DFT results

We ran r2SCAN meta-GGA on thorium at the Σ3 (111)[1-10] symmetric tilt grain boundary in fcc iridium (Ir substitutional site, 2.2 Å off the boundary plane, 1 solute/0.77 nm²) (remark: this method missed its lab check) and found that its dopant or impurity segregation energy, bulk Ir substitutional site as zero (negative if trapped) is -0.21 eV.